Computed values

binary-encounter-Bethe (BEB) theory on Hartree-Fock orbitals with an ωB97M-V threshold gives gaseous Cu(NEt2) (name: (diethylamido)copper) (remark: not checked against measurements; Hartree-Fock's electronic state may differ from DFT's) an electron-impact ionization rate coefficient (Maxwellian electrons, kT = 2 eV) of 9.5e-16 m³/s, an electron-impact ionization rate coefficient (Maxwellian electrons, kT = 3 eV) of 4.9e-15 m³/s, an electron-impact ionization rate coefficient (Maxwellian electrons, kT = 5 eV) of 2.4e-14 m³/s and an electron-impact ionization rate coefficient (Maxwellian electrons, kT = 10 eV) of 1.1e-13 m³/s.

binary-encounter-Bethe (BEB) theory on Hartree-Fock orbitals with an ωB97M-V threshold predicts that gaseous AlCl(NHtBu) (name: (tert-butylamido)chloroaluminium) (remark: not checked against measurements) has an electron-impact ionization rate coefficient (Maxwellian electrons, kT = 2 eV) of 6.1e-16 m³/s, an electron-impact ionization rate coefficient (Maxwellian electrons, kT = 3 eV) of 4.2e-15 m³/s, an electron-impact ionization rate coefficient (Maxwellian electrons, kT = 5 eV) of 2.5e-14 m³/s and an electron-impact ionization rate coefficient (Maxwellian electrons, kT = 10 eV) of 1.3e-13 m³/s.

binary-encounter-Bethe (BEB) theory on Hartree-Fock orbitals with an ωB97M-V threshold predicts that gaseous GeCl4 (name: germanium tetrachloride) (remark: not checked against measurements) has an electron-impact ionization rate coefficient (Maxwellian electrons, kT = 2 eV) of 1.8e-16 m³/s, an electron-impact ionization rate coefficient (Maxwellian electrons, kT = 3 eV) of 2e-15 m³/s, an electron-impact ionization rate coefficient (Maxwellian electrons, kT = 5 eV) of 1.6e-14 m³/s and an electron-impact ionization rate coefficient (Maxwellian electrons, kT = 10 eV) of 9.5e-14 m³/s.

binary-encounter-Bethe (BEB) theory on Hartree-Fock orbitals with an ωB97M-V threshold predicts that gaseous SeO2Cl (name: chlorodioxoselenium) (remark: not checked against measurements; its ionization threshold is unsure) has an electron-impact ionization rate coefficient (Maxwellian electrons, kT = 2 eV) of 7.8e-17 m³/s, an electron-impact ionization rate coefficient (Maxwellian electrons, kT = 3 eV) of 8.7e-16 m³/s, an electron-impact ionization rate coefficient (Maxwellian electrons, kT = 5 eV) of 7.3e-15 m³/s and an electron-impact ionization rate coefficient (Maxwellian electrons, kT = 10 eV) of 4.6e-14 m³/s.

binary-encounter-Bethe (BEB) theory on Hartree-Fock orbitals with an ωB97M-V threshold gives gaseous SeBr2 (name: selenium dibromide) (remark: not checked against measurements) an electron-impact ionization rate coefficient (Maxwellian electrons, kT = 2 eV) of 4.6e-16 m³/s, an electron-impact ionization rate coefficient (Maxwellian electrons, kT = 3 eV) of 3.5e-15 m³/s, an electron-impact ionization rate coefficient (Maxwellian electrons, kT = 5 eV) of 2.1e-14 m³/s and an electron-impact ionization rate coefficient (Maxwellian electrons, kT = 10 eV) of 9.7e-14 m³/s.

binary-encounter-Bethe (BEB) theory on Hartree-Fock orbitals with an ωB97M-V threshold predicts that gaseous SiF3Br (name: bromotrifluorosilane) (remark: not checked against measurements; its ionization threshold is unsure) has an electron-impact ionization rate coefficient (Maxwellian electrons, kT = 2 eV) of 8.4e-17 m³/s, an electron-impact ionization rate coefficient (Maxwellian electrons, kT = 3 eV) of 8.8e-16 m³/s, an electron-impact ionization rate coefficient (Maxwellian electrons, kT = 5 eV) of 7.1e-15 m³/s and an electron-impact ionization rate coefficient (Maxwellian electrons, kT = 10 eV) of 4.4e-14 m³/s.

binary-encounter-Bethe (BEB) theory on Hartree-Fock orbitals with an ωB97M-V threshold predicts that gaseous SnH3(OMe) (name: trihydrido(methoxo)tin) (remark: not checked against measurements) has an electron-impact ionization rate coefficient (Maxwellian electrons, kT = 2 eV) of 1.9e-16 m³/s, an electron-impact ionization rate coefficient (Maxwellian electrons, kT = 3 eV) of 1.7e-15 m³/s, an electron-impact ionization rate coefficient (Maxwellian electrons, kT = 5 eV) of 1.2e-14 m³/s and an electron-impact ionization rate coefficient (Maxwellian electrons, kT = 10 eV) of 6.4e-14 m³/s.

binary-encounter-Bethe (BEB) theory on Hartree-Fock orbitals with an ωB97M-V threshold predicts that gaseous TaCl5(NCMe) (name: (acetonitrile)pentachlorotantalum) (remark: not checked against measurements; its ionization threshold is unsure; Hartree-Fock's electronic state may differ from DFT's) has an electron-impact ionization rate coefficient (Maxwellian electrons, kT = 2 eV) of 3.8e-16 m³/s, an electron-impact ionization rate coefficient (Maxwellian electrons, kT = 3 eV) of 3.9e-15 m³/s, an electron-impact ionization rate coefficient (Maxwellian electrons, kT = 5 eV) of 2.9e-14 m³/s and an electron-impact ionization rate coefficient (Maxwellian electrons, kT = 10 eV) of 1.6e-13 m³/s.

binary-encounter-Bethe (BEB) theory on Hartree-Fock orbitals with an ωB97M-V threshold predicts that gaseous ZnEtBr (name: bromo(ethyl)zinc) (remark: not checked against measurements) has an electron-impact ionization rate coefficient (Maxwellian electrons, kT = 2 eV) of 3.3e-16 m³/s, an electron-impact ionization rate coefficient (Maxwellian electrons, kT = 3 eV) of 2.8e-15 m³/s, an electron-impact ionization rate coefficient (Maxwellian electrons, kT = 5 eV) of 1.8e-14 m³/s and an electron-impact ionization rate coefficient (Maxwellian electrons, kT = 10 eV) of 8.9e-14 m³/s.

binary-encounter-Bethe (BEB) theory on Hartree-Fock orbitals with an ωB97M-V threshold predicts that gaseous RuMe (name: methylruthenium) (remark: not checked against measurements; Hartree-Fock's electronic state may differ from DFT's) has an electron-impact ionization rate coefficient (Maxwellian electrons, kT = 2 eV) of 6.7e-16 m³/s, an electron-impact ionization rate coefficient (Maxwellian electrons, kT = 3 eV) of 3.9e-15 m³/s, an electron-impact ionization rate coefficient (Maxwellian electrons, kT = 5 eV) of 1.9e-14 m³/s and an electron-impact ionization rate coefficient (Maxwellian electrons, kT = 10 eV) of 8.1e-14 m³/s.

binary-encounter-Bethe (BEB) theory on Hartree-Fock orbitals with an ωB97M-V threshold gives gaseous Se(OH)2 (name: dihydroxoselenium) (remark: not checked against measurements) an electron-impact ionization rate coefficient (Maxwellian electrons, kT = 2 eV) of 2.5e-16 m³/s, an electron-impact ionization rate coefficient (Maxwellian electrons, kT = 3 eV) of 1.7e-15 m³/s, an electron-impact ionization rate coefficient (Maxwellian electrons, kT = 5 eV) of 1e-14 m³/s and an electron-impact ionization rate coefficient (Maxwellian electrons, kT = 10 eV) of 4.9e-14 m³/s.

binary-encounter-Bethe (BEB) theory on Hartree-Fock orbitals with an ωB97M-V threshold gives gaseous Mo(Me-amd) (name: (N,N'-dimethylacetamidinato)molybdenum) (remark: not checked against measurements; Hartree-Fock's electronic state may differ from DFT's) an electron-impact ionization rate coefficient (Maxwellian electrons, kT = 2 eV) of 2.3e-15 m³/s, an electron-impact ionization rate coefficient (Maxwellian electrons, kT = 3 eV) of 9.7e-15 m³/s, an electron-impact ionization rate coefficient (Maxwellian electrons, kT = 5 eV) of 4e-14 m³/s and an electron-impact ionization rate coefficient (Maxwellian electrons, kT = 10 eV) of 1.6e-13 m³/s.